Computed values

Compound, Space group, Case, Method, WF [eV]
La₅RuTe₄(001) surface, "I4/m, no. 87", 9.6 Å slab, vdW-DF3-opt2, 3.52